Computed values

With LAK on r²SCAN geometries, we obtain for an In atom (bonded to 5 O and 1 H; to 6 O without the defect; 1.80 Å from the defect) at interstitial H (charge -1; as H on metal; nearest metals Zn at 1.7 Å, In at 1.8 Å, Ga at 2.8 Å, In at 3.3 Å and In at 3.4 Å) in amorphous phase of In-Ga-Zn-O with 4:1:1 cation stoichiometry (remark: such values missed their lab check, which had only other elements; a learned potential made the glass; usually not the lowest form at this charge) a ¹¹⁵In nuclear quadrupole coupling constant (C_Q) of -298 MHz.